Computed values

K2Na2PbO4 in C2/m; ωB97X; calculated lowest direct bandgap 6.961 eV
ordered Mg0.4Zn0.6O in I-4m2, no. 119, under 6 GPa pressure; r²SCAN0; calculated lowest direct bandgap 4.291 eV; vs experiment: Mg0.4Zn0.6O (alloy, wurtzite, P63mc): optical gap 4.35 eV (film, 298 K, approximate, excitonic absorption edge, barrier layers, optical transmittance)